AgCoSiO$_{4}$ in No. 20 | PBE+U | formation energy from the elements: -1.85 eV/atom